HSE06 run on NiCoIr2, slab cut parallel to the (100) plane, thickness ≈ 7 Å, Ru substituted for the outermost Co finished: calculated bandgap = 0.00 eV
r2SCAN run on AuLaBaTe3 [Cmcm], Co-for-Au substitution, on 1 of 6 sublattice sites finished: net spin magnetisation per cell = 2 μB, maximum atom-resolved spin moment = 1.923 μB